a mean-field microkinetic model on optB88-vdW//rev-vdW-DF2 (worse than guessing on published processes) gives thermal ALD of Mo on Mo(110) from Mo((CH3)3CN)2Cl2, then O2, then NH3 (doses: 10 Pa for 2 s then 100 Pa for 10 s then 100 Pa for 10 s, with 5 s purges) (remark: this model missed its lab check; the model has no sink for the precursor's carbon, so any that stays limits growth; saturation is unsure, as dense layers rebuild the surface; no growth of Mo, with solid MoO2 favoured; that may be false, as this functional puts deposition too far uphill) a net Mo atom uptake per ALD cycle at 100 °C of 0.00 atoms/nm², a net Mo atom uptake per ALD cycle at 200 °C of 0.00 atoms/nm², a net Mo atom uptake per ALD cycle at 300 °C of 0.00 atoms/nm² and a net Mo atom uptake per ALD cycle at 400 °C of 0.00 atoms/nm².